| Crystal | Space group | Functional | Result |
|---|---|---|---|
| CaCu₆Sb₂ | P4/mmm | DFT-r2SCAN | states at Fermi level with spin-orbit coupling 0.31 per eV per atom |
| NaCoCl₄ | P1̄ | r2SCAN+U | electron mass (at 6° from a) 8.3 m_e; electron mass (at 18° from [111]) 11 m_e |
| Pb₂MnO₂Cl₂ | C2/m | r2SCAN+U+rVV10 | formation energy -1.58 eV/atom |
| CsK₃Ag₂Sb₂ | Pm | r2SCAN + SOC | valence spin splitting 180 meV; valence spin splitting coefficient α 1.2 eV Å; conduction spin splitting 0.00 meV; conduction spin splitting coefficient α 0.12 eV Å |
| NbMo₂Si₆ | C222 | DFT-r2SCAN | reflectance (450 nm) 51 %; reflectance (550 nm) 53 %; reflectance (633 nm) 52 %; reflectance (650 nm) 52 % |
| Mn₂Ni₄Zn₂C | I4/mmm | DFT-r2SCAN | states at the Fermi level per eV per atom of its element (Mn 3d) 0.15; states at the Fermi level per eV per atom of its element (Ni 3d) 0.22; states at the Fermi level per eV per atom of its element (Zn 3d) 0.004; states at the Fermi level per eV per atom of its element (C 2p) 0.11 |
| La₅RhGe₂ | Pbam | DFT-r2SCAN | mean Bader basin volume (La) 25.9 Å³; mean Bader basin volume (Rh) 33.2 Å³; mean Bader basin volume (Ge) 35.6 Å³ |
| Y₇RhS₅ | Cmcm | DFT-r2SCAN | resistivity times mean free path along worst axis 77.9 ×10⁻¹⁶ Ω m² |
| AuAsAt | P-1 | r2SCAN+rVV10 shifted to the HSE06 gap | refractive index at long wavelengths 3.52; electronic permittivity 12.4; refractive index at 589 nm 4.57; birefringence at long wavelengths 0.758; birefringence at 589 nm 3.356; onset of direct absorption at 1 per μm 1.21 eV |
| Hf2Mn3Ge | P63/mmc | DFT-r2SCAN | mean Bader charge (Hf) 1.17 e; mean Bader charge (Mn) -0.37 e; mean Bader charge (Ge) -1.23 e |
| C₅H₄ClNO₃S | P2₁/c | r2SCAN+rVV10 | mean electron effective mass 2.60 m_e |
| CrNi₉Si₂ | P4/mmm | DFT-r2SCAN | log moment slope with log volume 3.06; hydrostatic bulk modulus 225 GPa |